DFT results

PBE+rVV10L gives ScGaO3 (R3c, rhombohedral) (remark: doubtful: it includes the strain energy of another functional's geometry) an energy of mixing from Sc2O3 and Ga2O3 in the R-3c structure of 27.86 meV/atom. HSE06 predicts that ScGa3O6 (R3) (remark: doubtful: it includes the strain energy of another functional's geometry) has an energy of mixing from Sc2O3 and Ga2O3 in the R-3c structure of 20.74 meV/atom. PBE+rVV10L gives Sc5Ga3O12 (R3, rhombohedral) (remark: doubtful: it includes the strain energy of another functional's geometry) an energy of mixing from Sc2O3 and Ga2O3 in the R-3c structure of 27.68 meV/atom.